Calculated properties

formula & system & theory & volume per cation site [Å³] & mean in-plane stress (positive if tensile) [GPa] \\
\hline
antipolar orthorhombic (Pbca) ZrO2 & clamped to the polar phase's (011) plane at -1% biaxial strain, in its own lowest orientation & r²SCAN+rVV10 & 33.36 & -3.2 \\